DFT results

Q: What does HSE06//r2SCAN+rVV10 give for initially bare wurtzite ZnO(10-10) after replacing 3.0 O per nm² by 2 Br apiece (1.34 nm² cell) (remark: a rebuilt layer, which a real surface needn't reach)?
A: The change in vacuum level on surface modification, aligned to the potential in the slab interior is 0.48 eV.

Task: estimate the rev-vdW-DF2 result for SiH2I adsorbed on the Cp-precovered, Co/Si-terminated CoSi(100) surface (1.9 Cp/nm²) (1.56 nm² cell).
Answer: net Bader charge of the adsorbate 0.00 e, Δφ on adsorption 0.01 eV and highest unscaled harmonic adsorbate frequency ω_max 2078 cm-1

Q: What does HSE06 (partly with r2SCAN force constants) + T-matrix and Boltzmann transport give for Gd_Ga in β-Ga2O3 (C2/m) (octahedral Ga site, neutral, 1e20 defects/cm³) (remark: the same calculation in r2SCAN missed its lab check)?
A: The mean phonon-defect scattering rate at 1.5 THz (force-constant perturbation only) is 2.0 ns⁻¹, the mean phonon-defect scattering rate at 2 THz (force-constant perturbation only) is 12 ns⁻¹, the mean phonon-defect scattering rate at 3 THz (force-constant perturbation only) is 70 ns⁻¹, the mean phonon-defect scattering rate at 4 THz (force-constant perturbation only) is 75 ns⁻¹ and the mean phonon-defect scattering rate at 6 THz (force-constant perturbation only) is 52 ns⁻¹.

Q: What does DD-PBE0 on r2SCAN geometries give for a single interstitial Au atom in a-La2O3 (Fermi level at mid-gap) (remark: not checked against measurements; a learned potential made the glass)?
A: The stable charge state q is 1 e.

Task: estimate the HSE06 on r2SCAN geometries result for the 48 Ga atoms in amorphous Ga-Zn mixed oxide with a molar Ga-to-Zn ratio of 2:1 (defect-free, quenched sample 8) (remark: such values missed their lab check; a learned potential made the glass).
Answer: average absolute nuclear quadrupole coupling constant C_Q of ⁷¹Ga across all sites 15.6 MHz, average magnitude of C_Q(⁷¹Ga) for the 38 Ga atoms bonded to 4 O 16.3 MHz and average magnitude of C_Q(⁷¹Ga) for the 10 Ga atoms bonded to 5 O 12.9 MHz

Q: What does GGA-PBEsol give for antipolar orthorhombic (Pbca) Hf0.5Zr0.5O2 with Ge on 6.25% of the cation sites and Ti on 6.25% of the cation sites (stress-free, one quasi-random Hf14Zr14Ge2Ti2O64 cell) (remark: not checked against measurements)?
A: The energy relative to the polar orthorhombic Pca2_1 phase is 16.9 meV per formula unit.

Q: What does LAK on r2SCAN geometries give for an O atom (bonded to 2 In and 1 Ga; 2.81 Å from the defect) at interstitial H (charge -1; as H on metal; nearest metals In at 1.9 Å, In at 2.0 Å, Ga at 2.7 Å, In at 3.2 Å and In at 3.2 Å) in amorphous In-Ga mixed oxide with a molar In-to-Ga ratio of 3:1 (remark: such values missed their lab check; a learned potential made the glass; usually not the lowest form at this charge; includes a lasting rearrangement of the glass)?
A: The electric quadrupole coupling constant C_Q of the O-17 nucleus is 5.61 MHz.

Q: What does HSE06 hybrid DFT give for Mo_Ga in hexagonal GaN (charge +2, spin 1/2, about Cs symmetry, nucleus: Ga with 4 N at 1.92 to 2.01 Å, 3.26 Å from the atom with the most spin, mean of 2 alike) (remark: the isotropic part lacks core polarization)?
A: The ⁶⁹Ga principal hyperfine coupling constant (smallest in magnitude) is 60.9 MHz, the ⁶⁹Ga principal hyperfine coupling constant (second largest in magnitude) is 61.4 MHz and the principal value of A(⁶⁹Ga) with the greatest magnitude is 76.1 MHz.

Task: estimate the r2SCAN+rVV10 result for the band of the O-H stretch of OH bonded to two Hf (3 modes per cell) at the reacting site before the step O-H* + O-Hf(OH)3* → (O)2Hf(OH)2* + H2O (earlier: HfCl4 binds at O-H and loses Cl as HCl, then H2O replaces the grafted group's Cl with OH, releasing HCl (three times)) on hydroxylated (-111) surface of monoclinic HfO2 with 2.3 terminal OH/nm² and 2.3 bridging OH/nm² (1.3 nm² cell) (remark: such values missed their lab check in r2SCAN+rVV10).
Answer: harmonic wave number of the lowest-energy mode in the band 3728 cm-1, harmonic wavenumber of the highest mode in the band 3777 cm-1 and harmonic vibrational wavenumber for light polarised along the surface normal 3777 cm-1

Q: What does LAK on r2SCAN geometries give for an H atom (neighbours In at 1.88 Å (which has 4 O), In at 2.04 Å (5 O); nearest O at 2.52 and 2.69 Å) at an O vacancy holding two H (charge +2; as one H on metal and a hydroxyl; the missing O was bonded to 3 In; nearest metals In at 2.2 Å, In at 2.3 Å, In at 2.4 Å, In at 3.2 Å and In at 3.2 Å) in amorphous-phase In2O3 (remark: such values missed their lab check, which had only other elements; a learned potential made the glass)?
A: The ²H NMR quadrupolar coupling parameter C_Q is 0.048 MHz and the EFG tensor asymmetry is 0.31.

Q: What does HSE06 hybrid DFT give for Au on Si's site next to interstitial Fe in diamond cubic Si (Fd-3m) (charge +1, spin 1, about Cs symmetry, nucleus: Si with 3 Si at 2.34 to 2.35 Å, 1 Au at 2.48 Å and 1 Fe at 2.85 Å, 2.85 Å from the atom with the most spin) (remark: may be spin-contaminated)?
A: The site spin magnetisation (Voronoi-cell integration) is -0.225 electrons, the local s-channel spin population (PAW-sphere projection) is -0.009 electrons and the p-projected spin magnetization within the atom's PAW sphere is -0.091 electrons.

Q: What does TASK on r2SCAN geometries give for GaN (P63mc) with Al on 1.39% of the Ga sites (6.1×10²⁰ cm⁻³) (periodic array of neutral dopants, at the undoped r2SCAN lattice, no spin-orbit coupling) (remark: not checked against measurements)?
A: The dopant-induced VB edge shift (host-core reference) is -0.012 eV, the fraction of spectral weight preserved at the valence band edge is 99 %, the Al-projected weight of the valence-band edge is 0.1 %, the host-core-aligned shift of the conduction band minimum (CBM) with doping is 0.013 eV, the CBM spectral weight is 100 % and the Al contribution to the conduction band minimum is 0.2 %.

Q: What does r2SCAN-D4/SMD//B3LYP-D4 give for Si-O bond breaking by F⁻(aq) in SiO2 modeled as a Si(OSiH3)F2-OSiH3 cluster (2 further explicit waters, etchant at 1 mol/L, associative path) (remark: this method missed its lab check)?
A: The Gibbs energy of activation at 25 °C taken as the largest increase from the reactants or any preceding minimum is 52.0 kJ mol⁻¹ and the per-bond log10 TST rate (rate in s⁻¹) for 1 M etchant at T = 25 °C is 3.7.

Task: estimate the rev-vdW-DF2 result for an ordered monolayer of the silanetriol C6H3F5O3Si (O-H* + R-Si(OH)3 → O-Si(OH)2R* + H2O, R = pentafluorophenyl) on (0001)-oriented alpha-quartz SiO2 substrate with 9.7 geminal surface hydroxyls per nm² (2.44 molecules per nm², 1 per cell) (remark: the silanes aren't cross-linked).
Answer: average number of molecule–surface bonds 1 per molecule and bond distance between the adsorbate Si and the surface O 1.63 Å

Task: estimate the r2SCAN meta-GGA result for Be impurity in W (Im-3m) (remark: this method missed its lab check on differences between solutes).
Answer: equilibrium E_a for diffusion via vacancies, from the ground-state site 5.41 eV

Q: What does r2SCAN meta-GGA give for ZrO2 in the polar orthorhombic phase (space group Pca2_1, No. 29) with uncompensated V_O on 1.56% of O sites ((001) film at -2% biaxial strain, Zr32O63 cell, uniform polarization reversal with the polar and spacer layers swapping roles) (remark: the same calculation in r2SCAN+rVV10 missed its lab check; real films switch at far lower fields)?
A: The intrinsic coercive field for forward switching, from the steepest slope of the energy path is 10.6 MV/cm and the ideal coercive field from the steepest point of the switching energy profile, backward is 9.1 MV/cm.